Computed values

compound, space group, system, theory, result
Al4Ga3InCa2, "P-4m2, tetragonal", "Al_Ga^{0} (4-fold site), 40 atoms per supercell", r2SCAN+D3(BJ), electronic density of states near the Fermi level (within about 0.4 eV) 0.251 states/eV per atom
Pt3ZrTeSe7, P3m1, "neutral Te-on-Se antisite (site 6 of 7), 36-atom cell", rVV10, electronic density of states near the Fermi level (within about 0.4 eV) 0.328 states/eV per atom
hexagonal Ti5Si3, -, "In_Ti (15-fold site), 1 of 20 replaced", r2SCAN meta-GGA, electronic density of states near the Fermi level (within about 0.4 eV) 0.656 states/eV per atom
Sn8Au2NiCo, "I4/mmm, tetragonal", -, BLYP, electronic density of states near the Fermi level (within about 0.4 eV) 0.600 states/eV per atom
SnRh3, "Fmmm, orthorhombic", -, LDA (VWN), electronic density of states near the Fermi level (within about 0.4 eV) 1.103 states/eV per atom
Cu2AgCl4, "P-42m, tetragonal", -, r2SCAN+rVV10, electronic density of states near the Fermi level (within about 0.4 eV) 0.599 states/eV per atom; spin polarization near the Fermi level -61.02 %; largest local magnetic moment (spin contribution) 0.335 μB
Ba2Mg6In, C2/m, "La substituting for Ba, 1 in 8", rev-vdW-DF2, electronic density of states near the Fermi level (within about 0.4 eV) 0.663 states/eV per atom
ω-Ti, -, -, HSE03, electronic density of states near the Fermi level (within about 0.4 eV) 0.755 states/eV per atom
theta-TaN, "P-6m2, hexagonal", "Y_Ta, 1 of 18 replaced", DFT (PBEsol), electronic density of states near the Fermi level (within about 0.4 eV) 0.244 states/eV per atom
BiZr2O2, "I4/mmm, tetragonal", -, optB88-vdW, electronic density of states near the Fermi level (within about 0.4 eV) 0.337 states/eV per atom
Zn4Ca2GeSi3, "P-4m2, tetragonal", -, DFT (PBEsol), electronic density of states near the Fermi level (within about 0.4 eV) 0.195 states/eV per atom
Ti2Ni4CdGa, P4/mmm, "Al substituting for Ga, 1 in 4", SG4, electronic density of states near the Fermi level (within about 0.4 eV) 0.960 states/eV per atom